Task: estimate the DFT-r2SCAN result for Mn_Co (next to 6 Co, 2 Ni and 4 Ru) in RuCo2Ni [Pmm2] (substituted fraction x = 1/16).
Answer: N(E) within ~0.4 eV of E_F 0.942 states/eV per atom, spin polarisation in the vicinity of the Fermi level -23.95 %, net spin magnetisation per cell 42.19 μB and maximum local spin moment 3.427 μB

Task: estimate the MS0 result for CsCl-type IrAl.
Answer: N(E) within ~0.4 eV of E_F 0.342 states/eV per atom

Task: estimate the r2SCAN-L result for Cd_Zn (site 1 of 3) in CaZn11 [I41/amd] (substituted fraction x = 1/22).
Answer: N(E) within ~0.4 eV of E_F 0.198 states/eV per atom

Q: What does DFT-HSE06 give for V_W (q = 0) (site 2 of 3) in TaW3Mo3N7 [Cm] (42 atoms/cell)?
A: The N(E) within ~0.4 eV of E_F is 0.347 states/eV per atom.

Task: estimate the r2SCAN+D3(BJ)-ATM result for Sn_Se (q = 0) (site 1 of 3) in Cd4SnSe5 [C2/m] (30 atoms/cell).
Answer: N(E) within ~0.4 eV of E_F 0.161 states/eV per atom

Q: What does DFT-r2SCAN give for Y4Co4InGa [P4/m] (remark: doubtful: it relaxed to a cell whose proportions differ from the given one's by over 8%)?
A: The N(E) within ~0.4 eV of E_F is 0.771 states/eV per atom, the spin polarisation in the vicinity of the Fermi level is -32.21 %, the Hill shear modulus is 34.48 GPa, the E_VRH is 89.29 GPa, the highest zone-center phonon frequency of the computed cell is 243.2 cm⁻¹ and the maximum local spin moment is 1.511 μB.

Q: What does DFT-r2SCAN give for Co_Ir in pyrite-type IrO2 (substituted fraction x = 1/16)?
A: The N(E) within ~0.4 eV of E_F is 0.601 states/eV per atom.

Q: What does DFT-r2SCAN give for Pd6AuCu2Sn3 [Pmmm]?
A: The N(E) within ~0.4 eV of E_F is 0.406 states/eV per atom.